Computed values

CsFeO<sub>4</sub>Ti (R32) / r2SCAN+U / calculated band gap: 2.90 eV